DFT results

- CsCrF5 [#26]: PBE+U largest spin moment on one atom 2.020 μB
- BeSiN2 [P-6m2]: PET-MAD-S 1.6 (machine-learned potential) (remark: without LO-TO splitting) top optical phonon 1066 cm⁻¹
- SiO2 [Cmcm], +1% biaxial strain in the (100) plane, other dimensions held: Tersoff (force field) energy relative to the unstrained cell 2.740 meV/atom, mean in-plane stress, positive in tension 2.179 GPa
- ordered In0.5Al0.5N [#156]: PBEsol bulk modulus 162 GPa